DFT results

orthorhombic CsBi2CuS4 (space group Cmc2_1) was studied in r2SCAN+rVV10, where its calculated SOC-corrected minimum direct gap equals 0.31 eV. rhombohedral K2PbCr2O8 (space group R-3m) was studied in DFT-r2SCAN, where its calculated SOC-corrected minimum direct gap equals 2.59 eV. Within r2SCAN+rVV10, triclinic CsSnSe2S (space group P-1) is found to have a calculated SOC-corrected minimum direct gap of 1.73 eV. Within r2SCAN+rVV10, Cs2Hg3Ge2S8 (space group P-1) is found to have a calculated SOC-corrected minimum direct gap of 2.28 eV.